Simulation summary

When Y_Sc (next to 1 Cu, 3 Ir and 4 Zn) in Sc₄IrCuZn₂ (R3̄m) (1 in 16) is calculated with DFT-r2SCAN (remark: doubtful: the average over energy may be far from the value at the Fermi level itself, and can even change the other way), the density of states N(E) averaged over approximately EF ± 0.4 eV is 0.575 states/eV per atom.